First-principles data

With r2SCAN+rVV10, we obtain for a Si atom (in Cl2HSi; bonded to H and 2 Cl, and to O of the surface) of reacted SiH2Cl2 (split into Cl2H2OSi (with OH from the slab, with no bond to the surface) and H (on Ge)) on Ge(100)-(2×1):H,OH with one of each on every dimer and all OH along the same edge of the row (at a coverage of 0.78/nm²) (remark: other products may be lower) a bond length Si-H of 1.47 Å, a bond length Si-Cl of 2.05 Å, a bond length Si-O (to the surface) of 1.61 Å and a height above the adsorbate-free surface's top heavy atom of 1.7 Å.